tetragonal Pt2PdSc (No. 123) by r²SCAN => N(EF) with SOC 0.77 per eV per atom
monoclinic Rb6H2I3Br (No. 12) by r2SCAN+rVV10 => electric field gradient Vzz at H -0.016 ×10²¹ V/m², EFG asymmetry (H) 0.44, H quadrupolar coupling constant CQ (absolute value) 0.0011 MHz, highest nuclear quadrupole resonance frequency of hydrogen 0.0009 MHz, electric field gradient Vzz at Br -3.21 ×10²¹ V/m², EFG asymmetry (Br) 0.03
orthorhombic ZnTa2Ti2 (No. 69) by r²SCAN => atomic volume 17.0 Å^3/atom
tetragonal IrRhMn2Ti2Ge2 (No. 115) by r²SCAN => average Bader charge of Ti 1.40 e, average Bader charge of Mn -0.02 e, average Bader charge of Rh -1.14 e, average Bader charge of Ir -1.53 e, average Bader charge of Ge -0.04 e